Task: estimate the PBEsol result for Zr3C2 (R-3m).
Answer: V/N 15.3 A^3/atom